Simulation summary

At the HSE06 level, a (11-20) slab of rhombohedral Y<sub>2</sub>SiSe in R-3m, no. 166 (10.1 Å thick film) shows a near-Fermi-level density of states (DOS, window half-width ≈ 0.2 eV) of 0.408 states/eV per atom. According to r2SCAN, Pt-site Pd (PdPt) in L12-ordered PtFe<sub>3</sub> (on 1 of 8 sublattice sites) has a substitution energy E<sub>sub</sub> of 0.67 eV. According to SevenNet-0 (machine-learned potential), monoclinic CuMg<sub>3</sub>S<sub>2</sub>Te<sub>2</sub> in C2, no. 5 has a formation energy per atom of -0.85 eV/atom. According to optB86b-vdW, tetragonal CrTi<sub>2</sub>CN<sub>2</sub> in I4mm, no. 107 (remark: not the ground state; doubtful: it includes the strain energy of another functional's geometry) has a formation energy per atom of -1.21 eV/atom. According to PBEsol+D3, the (11-20) surface of BaLaNO in R3m (11.3 Å film) has an EA of 1.20 eV. According to N12-SX, a (11-20) film of TiBaF<sub>6</sub> (~7 Å thick, outermost F replaced by H) has an EA of 2.95 eV. At the r2SCAN level, S-site N (NS) in pyrite-type RuS<sub>2</sub> (on 1 of 16 sublattice sites) shows a length of lattice vector a of 5.589 Å, an average bond length at the dopant site (4 nearest neighbors) of 2.182 Å and a relative change in volume per atom of -2.213 %. At the RS-DDH level, a neutral K vacancy (VK) (next to 6 I) in tetragonal AuK<sub>5</sub>I<sub>4</sub> in I4/mmm, no. 139 (simulation box of 30 atoms) shows a calculated HOMO-LUMO gap of 0.000 eV. At the PBEsol level, triclinic Ga<sub>22</sub>Li<sub>2</sub>Ge<sub>3</sub> in P1, no. 1 (closely spaced dopants) (remark: doubtful) shows a near-Fermi-level density of states (DOS, window half-width ≈ 0.4 eV) of 0.338 states/eV per atom. According to LDA, orthorhombic KH<sub>2</sub>N in P2<sub>1</sub>2<sub>1</sub>2, no. 18 has a calculated maximum bandgap in the neighbourhood of the Fermi energy of 2.071 eV and a calculated HOMO-LUMO gap of 2.071 eV. According to HSE06, orthorhombic ordered Ba<sub>2</sub>Mg<sub>0.5</sub>Zn<sub>0.5</sub>Bi<sub>2</sub> in I222, no. 23 has a cell volume per atom of 38.7 Å³ per atom. According to PBEsol+D3(BJ), a (110) slab of orthorhombic InBi<sub>3</sub>Se<sub>6</sub> in Cmc2<sub>1</sub>, no. 36 (8.9 Å thick film) has an ionisation energy of 5.42 eV. At the HSE06 level, Ti-site Cu (CuTi) in tetragonal AgTi<sub>2</sub> in I4/mmm, no. 139 (on 1 of 18 sublattice sites) shows a substitution energy E<sub>sub</sub> of 0.88 eV. According to SevenNet-0 (machine-learned potential), hexagonal ordered TaW<sub>0.5</sub>Mo<sub>0.5</sub>P<sub>2</sub> in P-6m2, no. 187 has an incompressibility of 204 GPa. At the PBEsol level, monoclinic AgCaGe<sub>2</sub> in P2<sub>1</sub>/m, no. 11 shows a cell volume per atom of 20.7 Å³ per atom. According to LDA, a neutral Ni vacancy (VNi) (next to 11 Ni and 1 Sb) in tetragonal Ni<sub>8</sub>Sb in I4/mmm, no. 139 (27-atom cell, Ni-rich growth conditions) (remark: doubtful: it includes the strain energy of another functional's geometry) has a ΔE<sub>f</sub> of 1.74 eV.